With PBE, we obtain for B2 NiMn [Pm-3m] a magnetic moment per atom of 2.25 μB/atom.